Computed values

At the r²SCAN+rVV10 level, the band of the O-H stretch of weakly hydrogen-bonded OH bonded to Si (one mode per cell) at the reacting site after the step O-MoCl4* + H2O → O-MoCl3(OH)* + HCl (earlier: MoCl5 binds at O-H and loses Cl as HCl) on α-cristobalite SiO2(101) surface with 4.9 single silanol groups per nm² (in-plane cell area of 1.6 nm²) (remark: the product may have lower forms) shows a mean bond distance of the stretching bonds of 0.973 angstrom, a longitudinal interatomic force constant (Cartesian IFC) of the bond of 43.5 eV/Å² and a H···Cl hydrogen-bond length of 2.23 angstrom.
At the r²SCAN+rVV10//rev-vdW-DF2 level, the reaction CH3C(CH2)C(CH2)(CH3)O* → dmbd* + O* on Ru(0001) (dmbd: 2,3-dimethylbutadiene) (remark: the same calculation in rev-vdW-DF2 missed its lab check) shows an activation energy from the adsorbed reactant of 0.41 eV.
According to HSE06 on r²SCAN geometries, an O atom (bonded to 1 In, 1 Ga and 1 Zn; 2.88 Å from the defect) at interstitial H (charge -1; as H on metal; nearest metals Ga at 1.6 Å, Zn at 1.8 Å, Ga at 2.9 Å, In at 3.0 Å and Ga at 3.2 Å) in InGaZnO4 in the amorphous phase (remark: such values missed their lab check; a learned potential made the glass; usually not the lowest form at this charge; the sign means little, as η is near 1) has a C_Q (e²qQ/h) of ¹⁷O of -3.93 MHz.
According to r²SCAN+rVV10, an unsupported 8-cation-layer (101) slab cleaved from ferroelectric o-HfO2 (Pca21) (top and bottom surfaces each with 1 adsorbed HCl per 36 Å² cell, polar direction c) (remark: not checked against measurements; it may have no barrier to the lower form; only metastable) has an effective coordination number (ECoN) of cation layer 7 from the positive polar face of 6.2 and an effective coordination number (ECoN) of cation layer 8 from the positive polar face of 5.5.
According to ωB97M-V without VV10//ωB97X-D3(BJ), gaseous GaCl2(dmp) (name: dichloro(3-dimethylaminopropyl)gallium) has a magnitude of the dipole moment of 6.32 D.
According to DD-PBE0 on HSE06 geometries, the complex formed by N in an interstitial position and O in an interstitial position in diamond cubic Si (space group Fd-3m) (charge 0, spin 1/2, about Cs symmetry, nucleus: Si with 1 N at 1.72 Å and 2 Si at 2.29 Å, with the most spin) (remark: this charge is never the stable one; the isotropic part lacks core polarization) has a Si-29 contact hyperfine constant of -155 MHz and an A_dip(²⁹Si) (A∥ = A_iso + 2A_dip) of -45.2 MHz.
According to ωB97M-V//ωB97X-D3(BJ), the gas-phase dissociative electron attachment e⁻ + BH(NMe2)2 → B(NMe2)2⁻ + H (remark: not checked against measurements) has a thermodynamic threshold (T = 0 K) of 4.58 eV.
According to ωB97M-V/C-PCM//B3LYP-D4, Si–N bond cleavage by aqueous HF2⁻ in the silicon nitride cluster model Si(OH)3-NHSi(OH)3 (3 additional explicit H₂O, etchant at 1 mol L⁻¹, associative reaction path) (remark: this method missed its lab check; the change with temperature is unreliable; ωB97M-V's Si-N barriers are far below those from measured etch rates) has a log10 of the Eyring rate constant per bond (s⁻¹) at 80 °C and 1 M etchant of 4.0.
At the DFT (PBEsol) level, Pt_6 cluster on uncovered β-Si3N4(0001) (lowest total energy among the structures sampled, no cluster-surface reaction) (remark: the same calculation in r2SCAN+rVV10 missed its lab check; the surface is metastable, as it has a lower form; the flat form isn't level) shows a binding energy per atom relative to isolated adatoms (positive = bound) of -0.12 eV, an energy to remove one atom from the cluster as an isolated adatom of -0.12 eV, an E_form per atom (vs. bulk metal) of 0.45 eV, a dissociation energy into adsorbed 4-atom and 2-atom clusters of -0.60 eV and a dissociation energy into adsorbed 3-atom and 3-atom clusters of -1.04 eV.
According to rev-vdW-DF2, Al(CH3)Br adsorbed on the Mo(111) surface has a nearest-neighbour Al_ads–Mo_surf distance of 2.65 angstrom, a nearest-neighbour Br_ads–Mo_surf distance of 2.63 angstrom, a nearest-neighbour C_ads–Mo_surf distance of 2.28 angstrom, an Al–Br bond distance in the adsorbate of 2.56 angstrom, an Al–C bond distance in the adsorbate of 2.19 angstrom and a max. C-H bond length (adsorbate) of 1.12 angstrom.
According to r²SCAN+rVV10//rev-vdW-DF2, NH3* → NH2* + H* on the Al-terminated Al3Ta(110) surface (remark: the same calculation in rev-vdW-DF2 missed its lab check) has an activation energy from the adsorbed reactant of 1.27 eV and a saddle-point energy with respect to the gaseous reactant of 0.31 eV.
At the ωB97M-V/C-PCM//B3LYP-D4 level, aqueous Si-N acid hydrolysis of Si(NH2)2F-NHSiH3 (SiN cluster model) with H3O⁺ (1 further explicit water, etchant at 1 mol/L, an alternative to the lowest path found, associative path) (remark: this method missed its lab check; with so few waters the separated reactants lie too high, so the etchant seems too reactive; ωB97M-V's Si-N barriers are far below those from measured etch rates) shows an activation free energy at 25 °C (largest rise from the reactants or any earlier minimum) of 86.3 kJ/mol.
At the optB88-vdW//r²SCAN+rVV10 level, Mo(CO)6 adsorbed on a full inhibitor layer of butyltrihydroxysilane (bound by Si(nBu)(OH)3 → SiC4H11O3* + ½ H2; 5.4 per nm²) on bare W(110) surface (A = 1.48 nm² per cell) (remark: not checked against measurements) shows an E_ads of the molecule (negative = bound) of -0.57 eV.
At the r2SCAN meta-GGA level, Ir-vacancy-assisted migration of Ir-site vanadium in face-centered cubic Ir (path: the lowest for long-range travel) shows a migration barrier of 2.51 eV.
According to a mean-field microkinetic model on RPBE//rev-vdW-DF2 (worse than guessing on published processes), thermal NiSi ALD on the Ni/Si termination of NiSi(111) with an added H2 pulse after each Ni(iPr-dad)2/Si2Cl6 sequence (doses: 10 Pa for 2 s then 100 Pa for 10 s then 100 Pa for 10 s, with 5 s purges, iPr-dad: 1,4-diisopropyl-1,4-diazabutadiene) (remark: this model missed its lab check; growth from the precursor alone may be false; the model has no sink for the precursor's carbon, so any that stays limits growth; no growth of NiSi; that may be false, as this functional puts deposition too far uphill) has a net Ni growth per cycle at 100 °C of 0.00 atoms/nm², a net Si growth per cycle at 100 °C of 0.00 atoms/nm², a net Ni growth per cycle at 200 °C of 0.00 atoms/nm², a net Si growth per cycle at 200 °C of 0.00 atoms/nm², a net Ni growth per cycle at 300 °C of 0.00 atoms/nm² and a net Si growth per cycle at 300 °C of 0.00 atoms/nm².
According to DD-r²SCAN, substitutional Ni in cubic diamond (C) (total magnetic moment 1 μB for q = +1 and 2 μB for q = 0) (remark: the spin is unsure; such values missed their lab check) has a reorganisation energy λ for q = +1, starting at the q = 0 equilibrium geometry of 0.21 eV, an electron–phonon coupling strength (Huang–Rhys factor) in charge state +1, from the geometry of charge state 0 of 4.4, an effective mode energy in charge state +1, one-dimensional +1/0 configuration coordinate of 48 meV, a reorganisation energy λ for q = 0, starting at the q = +1 equilibrium geometry of 0.22 eV, an electron–phonon coupling strength (Huang–Rhys factor) in charge state 0, from the geometry of charge state +1 of 4.4 and an effective mode energy in charge state 0, one-dimensional +1/0 configuration coordinate of 49 meV.